| Formula | System | Functional | Remark | Result |
|---|---|---|---|---|
| amorphous-phase InGaZnO₄ | Zn atom (bonded to 4 O; 3.27 Å from the defect) at an O vacancy holding two H (charge 0; as two H on metals; the missing O was bonded to 2 Ga and 1 Zn; nearest metals Ga at 1.9 Å, Zn at 2.1 Å, Ga at 2.5 Å, Ga at 3.1 Å and Zn at 3.4 Å) | LAK on r2SCAN geometries | such values missed their lab check; a learned potential made the glass | zinc-67 quadrupolar coupling C_Q 25.6 MHz |
| amorphous In-Ga-Zn oxide (In:Ga:Zn = 2:1:1) | Zn atom (bonded to 4 O; 3.22 Å from the defect) at an O vacancy holding two H (charge 0; as two H on metals; the missing O was bonded to 2 In and 2 Zn; nearest metals Zn at 2.0 Å, In at 2.1 Å, In at 2.2 Å, Zn at 2.5 Å and Zn at 3.4 Å) | HSE06 on r2SCAN geometries | such values missed their lab check; a learned potential made the glass | zinc-67 quadrupolar coupling C_Q 15.1 MHz |
| indium zinc oxide (amorphous, 1 In per 2 Zn) | Zn atom (bonded to 5 O; 3.73 Å from the defect) at interstitial H (charge -1; as H on metal; nearest metals Zn at 1.5 Å, In at 2.2 Å, Zn at 2.5 Å, In at 2.6 Å and Zn at 2.8 Å) | HSE06 on r2SCAN geometries | such values missed their lab check; a learned potential made the glass; usually not the lowest form at this charge; includes a lasting rearrangement of the glass | zinc-67 quadrupolar coupling C_Q 14.8 MHz |
| amorphous multicomponent oxide with In, Ga and Zn cations in a mole ratio of 1:3:6 | Zn atom (bonded to 4 O; 3.28 Å from the defect) at an O vacancy (charge +2; the missing O was bonded to 2 Ga and 2 Zn; nearest metals Zn at 2.4 Å, Ga at 2.4 Å, Zn at 2.5 Å, Ga at 3.0 Å and Zn at 3.1 Å) | r²SCAN | such values missed their lab check; a learned potential made the glass | zinc-67 quadrupolar coupling C_Q 24.9 MHz; electric-field-gradient (EFG) asymmetry η 0.69 |
| amorphous multicomponent oxide with In, Ga and Zn cations in a mole ratio of 1:2:1 | Zn atom (bonded to 4 O; 3.33 Å from the defect) at an O vacancy (charge +2; the missing O was bonded to 3 Ga; nearest metals Ga at 2.5 Å, Ga at 2.7 Å, Ga at 3.3 Å, Zn at 3.3 Å and Zn at 3.4 Å) | LAK on r2SCAN geometries | such values missed their lab check; a learned potential made the glass; includes a lasting rearrangement of the glass; the sign means little, as η is near 1 | zinc-67 quadrupolar coupling C_Q 27.5 MHz |
| amorphous multicomponent oxide with In, Ga and Zn cations in a mole ratio of 3:1:1 | Zn atom (bonded to 4 O at 1.95 to 2.13 Å), pristine, quenched model 1 | r2SCAN with semicore states | such values missed their lab check; a learned potential made the glass | zinc-67 quadrupolar coupling C_Q 27.4 MHz |
| amorphous multicomponent oxide with In, Ga and Zn cations in a mole ratio of 3:1:2 | Zn atom (bonded to 4 O at 1.94 to 1.99 Å), pristine, quenched model 4 | LAK on r2SCAN geometries | such values missed their lab check; a learned potential made the glass | zinc-67 quadrupolar coupling C_Q 11.7 MHz |
| indium zinc oxide (amorphous, 1 In per 1 Zn) | Zn atom (bonded to 4 O at 1.94 to 2.02 Å), pristine, quenched model 4 | LAK on r2SCAN geometries | such values missed their lab check; a learned potential made the glass | zinc-67 quadrupolar coupling C_Q -14.6 MHz |
| indium zinc oxide (amorphous, 1 In per 5 Zn) | Zn atom (bonded to 4 O; 2.54 Å from the defect) at an O vacancy (charge +2; the missing O was bonded to 2 In and 2 Zn; nearest metals In at 1.8 Å, Zn at 2.2 Å, Zn at 2.5 Å, In at 2.9 Å and Zn at 3.2 Å) | LAK on r2SCAN geometries | such values missed their lab check; a learned potential made the glass | zinc-67 quadrupolar coupling C_Q 28.7 MHz |
| amorphous multicomponent oxide with In, Ga and Zn cations in a mole ratio of 2:2:1 | Zn atom (bonded to 4 O at 1.92 to 2.13 Å), pristine, quenched model 8 | LAK on r2SCAN geometries | such values missed their lab check; a learned potential made the glass | zinc-67 quadrupolar coupling C_Q 29.5 MHz |
| amorphous multicomponent oxide with In, Ga and Zn cations in a mole ratio of 1:1:4 | Zn atom (bonded to 4 O; 3.51 Å from the defect) at an O vacancy holding two H (charge +2; as one H on metal and a hydroxyl; the missing O was bonded to 1 In and 3 Zn; nearest metals Zn at 1.9 Å, Zn at 2.0 Å, Zn at 2.4 Å, In at 2.6 Å and Ga at 3.1 Å) | HSE06 on r2SCAN geometries | such values missed their lab check; a learned potential made the glass | zinc-67 quadrupolar coupling C_Q -41.2 MHz |
| amorphous Ga-Zn oxide (Ga:Zn = 1:1) | Zn atom (bonded to 4 O at 1.88 to 2.01 Å), defect-free, quenched sample 2 | HSE06 on r2SCAN geometries | such values missed their lab check; a learned potential made the glass | zinc-67 quadrupolar coupling C_Q -20.2 MHz |
| amorphous multicomponent oxide with In, Ga and Zn cations in a mole ratio of 1:1:2 | Zn atom (bonded to 4 O; 3.94 Å from the defect) at interstitial H (charge -1; as a hydroxyl; nearest metals In at 2.5 Å, In at 2.6 Å, In at 2.8 Å, Zn at 2.8 Å and Ga at 3.0 Å) | r²SCAN | such values missed their lab check; a learned potential made the glass; metals trap two of the electrons, and in HSE06 such forms are almost never as stable as charge +1; includes a lasting rearrangement of the glass | zinc-67 quadrupolar coupling C_Q 27.7 MHz; electric-field-gradient (EFG) asymmetry η 0.36 |
| gallium zinc oxide (amorphous, 1 Ga per 5 Zn) | Zn atom (bonded to 4 O; 3.52 Å from the defect) at an O vacancy holding one H (charge +1; as H on metal; the missing O was bonded to 4 Zn; nearest metals Zn at 1.8 Å, Zn at 1.9 Å, Zn at 1.9 Å, Zn at 2.7 Å and Ga at 3.8 Å) | r²SCAN | such values missed their lab check; a learned potential made the glass | zinc-67 quadrupolar coupling C_Q 31.4 MHz; electric-field-gradient (EFG) asymmetry η 0.56 |
| amorphous In-Ga-Zn oxide (In:Ga:Zn = 1:3:2) | Zn atom (bonded to 4 O and 1 H; to 4 O without the defect; 1.82 Å from the defect) at an O vacancy holding two H (charge +2; as one H on metal and a hydroxyl; the missing O was bonded to 2 Ga and 1 Zn; nearest metals Ga at 1.7 Å, Zn at 1.9 Å, Ga at 2.5 Å, Ga at 3.1 Å and In at 3.5 Å) | r²SCAN | such values missed their lab check; a learned potential made the glass | zinc-67 quadrupolar coupling C_Q 14.0 MHz; electric-field-gradient (EFG) asymmetry η 0.60 |
| amorphous In-Ga-Zn oxide (In:Ga:Zn = 4:2:3) | Zn atom (bonded to 4 O; to 5 O without the defect; 2.10 Å from the defect) at an O vacancy holding two H (charge +2; as one H on metal and a hydroxyl; the missing O was bonded to 3 In and 1 Zn; nearest metals In at 2.0 Å, Zn at 2.1 Å, In at 2.3 Å, In at 2.7 Å and Ga at 3.1 Å) | r²SCAN | such values missed their lab check; a learned potential made the glass | zinc-67 quadrupolar coupling C_Q -28.4 MHz; electric-field-gradient (EFG) asymmetry η 0.36 |
| amorphous multicomponent oxide with In, Ga and Zn cations in a mole ratio of 5:1:6 | Zn atom (bonded to 3 O; to 4 O without the defect; 3.55 Å from the defect) at an O vacancy holding one H (charge +1; as H on metal; the missing O was bonded to 2 In and 2 Zn; nearest metals Zn at 2.0 Å, In at 2.2 Å, Zn at 2.2 Å, In at 2.3 Å and Ga at 3.7 Å) | r²SCAN | such values missed their lab check; a learned potential made the glass | zinc-67 quadrupolar coupling C_Q 50.7 MHz; electric-field-gradient (EFG) asymmetry η 0.10 |
| amorphous multicomponent oxide with In, Ga and Zn cations in a mole ratio of 1:4:1 | Zn atom (bonded to 4 O at 1.91 to 2.03 Å), pristine, quenched model 1 | HSE06 on r2SCAN geometries | such values missed their lab check; a learned potential made the glass | zinc-67 quadrupolar coupling C_Q 26.3 MHz |
| gallium zinc oxide (amorphous, 1 Ga per 2 Zn) | Zn atom (bonded to 4 O at 1.88 to 2.24 Å), pristine, quenched model 1 | r2SCAN with semicore states | such values missed their lab check; a learned potential made the glass | zinc-67 quadrupolar coupling C_Q 32.5 MHz |
| indium zinc oxide (amorphous, 1 In per 3 Zn) | Zn atom (bonded to 4 O at 1.92 to 2.03 Å) (the higher in coupling of 2 such), pristine, quenched model 3 | r2SCAN with semicore states | such values missed their lab check; a learned potential made the glass | zinc-67 quadrupolar coupling C_Q 22.3 MHz |